First-principles data

compound, case, method, remark, "ΔE_seg (bulk Ir substitutional reference, negative = exothermic segregation) [eV]"
P at the Σ9 (114)[1-10] symmetric tilt grain boundary in fcc Ir, "most stable interstitial site, one solute atom per 1.25 nm²", r²SCAN, this method missed its lab check, -1.95